B2CoPt (Amm2), in the unit cell of CoNiB2 by hybrid DFT (HSE06) => density of electronic states g(E) within roughly 0.2 eV on either side of the Fermi level 0.240 states/eV per atom, average Fermi velocity 6.949 10⁵ m/s